Crystal & Symmetry & System & Theory & Remark & Result & measured \\
\hline
MgCdF$_{4}$ & Cmmm, no. 65 & +0.5% isotropic strain within the (001) plane & GGA-PBEsol & - & longest Cd–neighbour distance in the first coordination sphere 2.243 Å; out-of-plane strain ε$_{⊥}$ for the (001) orientation -0.452 % & - \\
epsilon-lutetium sulfide & - & -2% axial strain in the [11$\bar{2}$0] direction & GGA-PBEsol & - & a 6.679 Å; c-axis lattice parameter 18.12 Å; density 6.443 g/cm³; average nearest-neighbor distance 2.617 Å; minimum first-shell distance around Lu 2.615 Å; longest Lu–neighbour distance in the first coordination sphere 2.706 Å & unstrained Lu2S3 (corundum, R-3c): density = 6.26 g/cm³; unstrained Lu2S3 (ε, Al2O3 structure, R-3c): a = 6.722, c = 18.16 Å \\
K$_{2}$TaNbO$_{6}$ & Pm, no. 6 & -4.5% equibiaxial strain in (001), other strain components zero & GGA-PBE & - & calculated minimum direct band gap 2.518 eV & - \\
Lu$_{2}$PCl$_{2}$Br & P2/m, no. 10 & - & rev-vdW-DF2 & - & m$_{h}$* (harmonic average over directions) 2.219 mₑ & - \\
Li6MnCl8 & Fm-3m & - & GGA-PBE & - & net magnetic moment μ 0.33 Bohr magnetons per atom & - \\
Cu$_{2}$IrGa & Fm$\bar{3}$m, no. 225 & at 15 GPa & TPSS & - & mean density of states in a window of roughly ±0.2 eV centred on E$_{F}$ 0.415 states/eV per atom; ⟨v$_{F}$⟩ 7.243 10⁵ m/s & - \\
Ba$_{2}$SnZrO$_{6}$ & P4/mmm, no. 123 & - & GGA-PBE & - & heat of formation -2.79 eV atom⁻¹ & - \\
M-YTaO4 & C2/c & - & GGA-PBE & doubtful: it includes the strain energy of another functional's geometry & structural energy difference relative to the P2/c form 5.27 meV/atom & - \\
HfMoN$_{2}$ & P$\bar{3}$m1, no. 164 & - & DFT-LDA & doubtful & mean density of states in a window of roughly ±0.2 eV centred on E$_{F}$ 0.284 states/eV per atom; ⟨v$_{F}$⟩ 3.494 10⁵ m/s & - \\
hexagonal-diamond germanium & - & shear strain of +4.5% between the [1$\bar{1}$00] and [0001] directions & GFN1-xTB (tight binding) & - & lowest optical phonon frequency at Γ (imaginary shown as negative) 48.86 1/cm & - \\
inverse spinel magnesium gallate & Imma, no. 74 & +2.25% axial strain in the [001] direction & PET-OMAD-S (machine-learned potential) & - & atomic volume 10.3 Å^3/atom & - \\
alpha-titanium & - & - & GGA-PBEsol & - & density 4.750 g/cm³; average nearest-neighbor distance 2.840 Å; a 2.903 Å; c-axis lattice parameter 4.587 Å; shortest Ti–X distance (X any atom) 2.840 Å & density = 4.51 g/cm³ (α, hexagonal close-packed, 298 K), a = 2.95, c = 4.686 Å \\